Compound & Symmetry & System & Functional & N(E) within ~0.4 eV of EF [states/eV per atom] \\
\hline
Cr2WMoC4 & Pmm2 & Co(Cr) center (site 2 of 2), 1/8 substitution & HSE06 & 0.218 \\
BaIrRhP2 & I-4m2 & neutral Vac(Ir) center, supercell size: 25 atoms & r2SCAN-L & 0.557 \\
NbRu3Si2 & P4/mmm & neutral Nb(Ru) center (13-fold site), supercell size: 24 atoms & PBEsol & 0.496 \\
CaPdAu & C2/m & Cu(Au) center, 1/12 substitution & HSE12s & 0.288 \\